Simulation summary

iridium silicide (Ir16Si31) (I-43m, cubic) by DFT (r2SCAN) -> calculated density 9.07 g/cm^3, E_coh 6.02 eV atom⁻¹, density of states at the Fermi level 0.307 per eV per atom
lanthanum yttrium oxide (LaYO3) (R-3, rhombohedral), gap: HSE06, wavelength: 589, thickness: 500 by r2SCAN with independent particles and HSE06's gap, at long wavelengths -> long-wavelength refractive index (IPA) 1.92, long-wavelength birefringence in the independent-particle approximation 0.000
intermetallic Th2Co2In (Cmmm, orthorhombic) by DFT (r2SCAN) -> formation energy per atom -0.3 eV atom⁻¹
CsAgZrSeS2 (P2_1/m, monoclinic) by DFT (r2SCAN) -> formation energy per atom -1.4 eV atom⁻¹
cesium rhenium oxide (CsRe2O6) (Cmmm, orthorhombic), (010) face by DFT (r2SCAN) -> surface energy per unit area 0.3 J m-2
Sc4Te3Se (Cmmm) by DFT (r2SCAN) -> theoretical Eg 0.0 eV
ZnGaSbTe (R3m, rhombohedral) by r2SCAN+rVV10 -> formation energy per atom -0.3 eV atom⁻¹
NiFe2O4 (P4122) by r2SCAN+U -> volume per atom 10 Å3/atom
calcium zirconium germanide (Ca2Zr3Ge4) (P4_12_12, tetragonal) by DFT-PBEsol -> bulk elastic modulus 93 GPa
intermetallic Au2GaAl3 (Pn-3m, cubic) by DFT (r2SCAN) -> shear modulus 38 GPa, Young's modulus E 103 GPa
rubidium aluminum selenide (RbAlSe2) (C2/c, monoclinic) by hybrid DFT (HSE06) -> theoretical Eg 3.7 eV
AgCuGaBS4 (I-4, tetragonal) by DD-RSH-CAM with spin-orbit coupling -> theoretical Eg 3.2 eV
BeCdPo2 (I-42d, tetragonal) by r2SCAN+rVV10 -> formation energy per atom -0.2 eV atom⁻¹
tetragonal chalcocite (Cu2S), (104) face by DFT (r2SCAN) -> surface energy per unit area 0.5 J m-2
intermetallic NbCuAg(001) slab (Cmme, orthorhombic) by DFT (r2SCAN) -> surface energy per unit area 0.8 J m-2
mercury cadmium telluride (Hg4CdTe5) (Ima2, orthorhombic) by r2SCAN+rVV10 -> bulk elastic modulus 17 GPa
NaBa3PS3Br4 (P63) by r2SCAN+rVV10 -> formation energy per atom -1.9 eV atom⁻¹
Li2MnTiO4 (P4122) by r2SCANh -> formation energy per atom -2.6 eV atom⁻¹
Na2BaCu2Mo3O12 (I4_1/acd, tetragonal) by DFT (r2SCAN) -> volume per atom 14 Å3/atom
cesium titanium antimonide (CsTi3Sb3) (C2/m, monoclinic) by r2SCAN+rVV10 -> weighted surface energy of the Wulff shape 0.37 J m-2, fractional area of the dominant set of symmetry-equivalent faces on the Wulff polyhedron 68 %, flatness of the Wulff construction 4.06, elongation of the equilibrium crystal shape 1.04, sphericity of the equilibrium crystal shape 0.66, E_form (5 nm NP) -0.462 eV atom⁻¹
CaLa8Ru27Si17C (Amm2, orthorhombic), element: Ru by r2SCAN, calibrated -> ⁹⁹Ru isomer shift -0.39 mm/s
potassium cadmium carbide (KCd3C2) (Immm, orthorhombic) by a learned potential, on a structure that the potential relaxed and DFT didn't -> volume after relaxation with a machine-learning interatomic potential instead of DFT 22.04 Å3/atom, MLFF formation energy E_form of the MLFF-optimised structure without DFT re-optimisation -0.002 eV atom⁻¹, MLIP energy above competing phases (MLIP-relaxed structure, no DFT relaxation) 60 meV atom⁻¹
half-Heusler YAuSn by DFT (r2SCAN) -> total magnetic moment per atom 0.0 μ_B/atom
rhodium zinc antimonide (RhZnSb) (F-43m, cubic), (111) face by PET-MAD, on structures that it relaxed and DFT didn't (remark: on the Zn side of (111), next to Rh) -> dissociative adsorption energy of H2 with fragments on neighboring sites, relaxed and evaluated with a machine-learned potential -0.64 eV